{"compound": "GeH₄ adsorbed on single-layer MoS₂ without a substrate", "system": "adsorbed as the whole molecule, 0.72 per square nanometre", "method": "r²SCAN+rVV10", "shortest nonbonded distance from adsorbate Ge to surface S [Å]": 3.51, "largest change in Ge-H bond length on adsorption [Å]": 0.003}